Calculated properties

crystal	case	method	remark	infrared intensity (per cell, field normal to the surface) [km/mol]
α-cristobalite SiO2(101) with 4.9 single silanols per nm²	band of the rock of CH2 bonded to C and Zn (mixed with the motion of the slab's own bonds; one mode per cell) at the reacting site after the step O-SiMe3* + ZnEt2 → O-ZnEt* + SiMe3Et (earlier: SiMe3(NMe2) binds at O-H and loses NMe2 as HNMe2), 1.6 nm² cell	rev-vdW-DF2	not checked against measurements; the product may have lower forms; less sure, as it couples to atoms that were held	2.9